ZnIn2SeS3 (P2/m) | evGW0 | calculated E_g 2.64 eV
BePtS (Pca21, #29), (120) surface | r2SCAN (remark: perhaps lowered by a distortion) | specific surface energy 0.27 J/m²
spinel Al2CdO4, wavelength: 213, thickness: 1000, diameter: 30, bias: 2, gap: HSE06, bands: semilocal, hole mobility: 2 | a photodiode's simulation (drift-diffusion from r2SCAN and HSE06, with an input set by hand) (remark: with an input set by hand) | PD bandwidth 27.25 GHz | quantum efficiency under 213 nm illumination 100 % | bandwidth × quantum efficiency 27.25 GHz | J_sat 3093.8 A/cm²
Al2B8Cl3NaO18Sr4 (P42nm, #102) | r2SCAN | average volume per atom 12.9 Å^3/atom
Li3CaY12O12N4 (Im-3m) | r2SCAN | enthalpy of formation -2.84 eV/atom
AgLi3Pb2Te4 (P3m1, #156) | r2SCAN+rVV10 | G-modulus 18 GPa | modulus of elasticity 47 GPa
Fe3NiP10Se2 (P-1, #2) | PBEsol | magnetization M 0.00 μB per atom
Mg2O8W3 (P63mc, #186), temperature: 300 | Boltzmann equation in r2SCAN+U | mean phonon thermal conductivity κ_ph at 300 K calculated using r2SCAN with a Hubbard U correction 19.5 W/(m·K) | lattice thermal conductivity along the least conductive direction at 300 K (BTE, r2SCAN+U) 11.38 W/(m·K) | κ_L,max/κ_L,min at 300 K from the r²SCAN+U phonon BTE 2.08 | average phonon linewidth-to-frequency ratio at 300 K from the Boltzmann transport equation with r2SCAN+U 0.80 % | relative contribution of phonon coherences to the lattice thermal conductivity at 300 K (BTE, r2SCAN+U) 1.51 %
N4OTi8 (P-4m2, #115) | r2SCAN | average volume per atom 11.5 Å^3/atom
Li3BC2 (P-3m1) | vdW-DF-cx | average volume per atom 9.6 Å^3/atom
AgAu4I4Br (I212121) | HSEsol | magnetization M 0.00 μB per atom
LiO2Ta (R3m, #160) | DD-r2SCANH with spin-orbit coupling | lowest direct band-to-band transition energy minus band gap in DD-r2SCANH 0.00 eV